First-principles data

According to r2SCAN on r2SCAN+rVV10 geometries, a free-standing (011) slab of polar orthorhombic (Pca21) Hf0.5Zr0.5O2 with 8 cation layers (polar axis c, Hf and Zr in alternate planes, with 1 HCl taken up on each face per 37 Å² cell) (remark: not checked against measurements; includes the effect of the field from its faces' net charge; it may have no barrier to the lower form; rough, as the bare film leaves this phase; only metastable) has an adsorption energy per HCl relative to the bare film (negative if favorable) of -1.247 eV. According to r2SCAN on r2SCAN+rVV10 geometries, a free-standing (011) slab of polar orthorhombic (Pca21) ZrO2 with 8 cation layers (polar axis c, with 3 H2O taken up on each face and 1 × (H⁺ taken off on the positive face and H⁺ added on the negative face) per 38 Å² cell) (remark: not checked against measurements; rough, as the bare film leaves this phase) has a H2O uptake energy per cell with respect to the clean slab (negative values favor uptake) of -6.875 eV. At the r2SCAN+rVV10 level, a freestanding HfO2 membrane with (110) faces and 6 cation layers, derived from the tetragonal P42/nmc polymorph (indexed on a 3.6 × 3.6 × 5.2 Å cell, with 4 H2O taken up on each face per 26 Å² cell) (remark: this method missed its lab check; the bare film was held to its symmetry) shows an adsorption energy per H2O relative to the bare film (negative if favorable) of -1.411 eV.